- bare p(2×2) buckled-dimer (100) surface of germanium modified by adding 1.6 bromine atoms per square nanometer, recoil ejection of GeBr from the surface, 6.775 eV center-of-mass recoil of GeBr along the outward normal, with its Ge atom 2.18 Å below the highest atom and 3 Ge-Ge bonds to the substrate, cell area 1.28 nm², T = 0 K, one trajectory: r2SCAN molecular dynamics restoring force on the GeBr group at t = 20.48 fs 2.74 eV/Å, restoring force on the GeBr group at t = 39.89 fs 3.14 eV/Å, restoring force on the GeBr group at t = 61.03 fs 1.95 eV/Å, restoring force on the GeBr group at t = 89.19 fs 1.54 eV/Å, restoring force on the GeBr group at t = 120 fs 1.52 eV/Å, restoring force on the GeBr group at t = 158.44 fs 1.07 eV/Å